Computed values

According to GFN1-xTB (tight binding), alpha-tin (Fd-3m, No. 227) (ε_biax = -1.2% in the (001) plane) has an energy difference ΔE with respect to the unstrained lattice of 1.777 meV atom⁻¹ and a mean in-plane stress σ∥ (positive = tensile) of -0.698 GPa.
At the HSE12 level, trigonal GePb2Si9 (P3m1, No. 156) shows a DOS within ~0.4 eV of EF of 0.101 states/eV per atom.